First-principles data

[GGA-PBEsol] cubic CaTiF₆ (Fm3̄m, #225), +1% strain applied along the [110] axis: strain energy per atom = 0.189 meV per atom, uniaxial normal stress (compression negative) = 0.350 GPa
[GGA-PBEsol] orthorhombic B₅N₃PAs (Imm2, #44), biaxially strained by +3% in the (100) plane: strain energy per atom = 26.39 meV per atom, average in-plane stress (σxx + σyy)/2 (tensile > 0) = 15.67 GPa
[LDA] monoclinic SiO₂ (C2, #5), biaxially strained by -2.4% in the (010) plane: strain energy per atom = 4.306 meV per atom, average in-plane stress (σxx + σyy)/2 (tensile > 0) = -2.293 GPa
[r²SCAN+D3(BJ)-ATM] orthorhombic InGa₃PSb₂As (Pmm2, #25), -3% [001] uniaxial strain, lateral dimensions fixed: strain energy per atom = 7.367 meV per atom, uniaxial normal stress (compression negative) = -3.047 GPa
[r²SCAN] orthorhombic SnSi₃ (Cmcm, #63), biaxially strained by -1.5% in the (100) plane (remark: doubtful): strain energy per atom = 4.563 meV per atom
[SevenNet-l3i5 (machine-learned potential)] L12 VIr₃, -1.5% strain applied along the [001] axis: strain energy per atom = 2.665 meV per atom, uniaxial normal stress (compression negative) = -3.935 GPa
[GGA-PBEsol] InAl3AsSb3 (Cm), +3% biaxial strain in the (001) plane, other dimensions held: strain energy per atom = 19.02 meV per atom, average in-plane stress (σxx + σyy)/2 (tensile > 0) = 3.322 GPa
[GGA-PBEsol] BaBiO2I (I4mm), +6.75% shear strain between [100] and [001]: strain energy per atom = 5.181 meV per atom, shear component of the stress tensor = 1.020 GPa
[GGA-PBEsol] trigonal In₃BN₃P (P3m1, #156), biaxially strained by +2% in the (112̄0) plane: strain energy per atom = 9.931 meV per atom, average in-plane stress (σxx + σyy)/2 (tensile > 0) = 5.364 GPa
[PET-OMat-S+D3(BJ) (machine-learned potential)] AlP (P42/mnm), +3% biaxial strain in the (100) plane: strain energy per atom = 11.29 meV per atom, average in-plane stress (σxx + σyy)/2 (tensile > 0) = 3.935 GPa
[MEAM (force field)] B19 VPt (Pmma, #51), -1.6% strain applied along the [010] axis: strain energy per atom = 4.849 meV per atom, uniaxial normal stress (compression negative) = -5.967 GPa
[SCAN+rVV10] hexagonal Mg₃N₂ (P6₃/mmc, #194), biaxially strained by +2% in the (0001) plane: strain energy per atom = 8.669 meV per atom, average in-plane stress (σxx + σyy)/2 (tensile > 0) = 5.541 GPa
[optB88-vdW] tetragonal InGa₂P₂As (I4̄m2, #119), biaxially strained by +1.2% in the (001) plane: strain energy per atom = 2.082 meV per atom, average in-plane stress (σxx + σyy)/2 (tensile > 0) = 1.189 GPa
[GGA-PBEsol] alpha-Si₃N₄ (P31c, #159), biaxially strained by +3% in the (112̄0) plane: strain energy per atom = 26.22 meV per atom, average in-plane stress (σxx + σyy)/2 (tensile > 0) = 12.97 GPa
[r²SCAN] monoclinic SnSe₂O₆ (P2₁/c, #14), biaxially strained by +1.2% in the (100) plane: strain energy per atom = 0.709 meV per atom, average in-plane stress (σxx + σyy)/2 (tensile > 0) = 0.602 GPa
[GGA-PBEsol] hexagonal NaCaLuH₆ (P6̄, #174), biaxially strained by -1.5% in the (0001) plane: strain energy per atom = 1.732 meV per atom, average in-plane stress (σxx + σyy)/2 (tensile > 0) = -1.796 GPa
[GGA-PBEsol] orthorhombic MgZn₃S₃Se (Amm2, #38), biaxially strained by -1% in the (001) plane: strain energy per atom = 1.004 meV per atom, average in-plane stress (σxx + σyy)/2 (tensile > 0) = -0.781 GPa
[LAK] TiMnCoSn (F-43m), -1.5% biaxial strain in the (001) plane: strain energy per atom = 7.687 meV per atom, average in-plane stress (σxx + σyy)/2 (tensile > 0) = -5.842 GPa
[r²SCAN+D3(BJ)] HfZr4S3Se7 (P3m1), +3% uniaxial strain along [11-20], other dimensions held: strain energy per atom = 8.357 meV per atom, uniaxial normal stress (compression negative) = 3.520 GPa
[HSE] rhombohedral In₄GaP₃Sb₂ (R3m, #160), biaxially strained by -0.8% in the (112̄0) plane: strain energy per atom = 0.964 meV per atom, average in-plane stress (σxx + σyy)/2 (tensile > 0) = -0.902 GPa
[rVV10] trigonal Ca₂Al₂Se₅ (P3̄m1, #164), biaxially strained by +1.5% in the (0001) plane: strain energy per atom = 3.246 meV per atom, average in-plane stress (σxx + σyy)/2 (tensile > 0) = 1.279 GPa
[LDA] CsI2 (C2/m), +1% biaxial strain in the (100) plane: strain energy per atom = 0.627 meV per atom, average in-plane stress (σxx + σyy)/2 (tensile > 0) = 0.213 GPa
[BEEF-vdW] trigonal GeBi₄Te₇ (P3̄m1, #164), applied [11̄00]–[0001] shear of +4.5%: strain energy per atom = 3.657 meV per atom, shear component of the stress tensor = 0.745 GPa
[LDA] orthorhombic CdBe₃S₃Se (Pmm2, #25), +1.5% strain applied along the [100] axis: strain energy per atom = 1.404 meV per atom, uniaxial normal stress (compression negative) = 1.786 GPa